Computed values

Calculations on SrCaGe (Pnma) with r2SCAN+rVV10 yield a net magnetization of 0.00 μ_B/atom.
With HSE06+D3, we obtain for chalcopyrite BeSnAs2 a net magnetization of 0.00 μ_B/atom.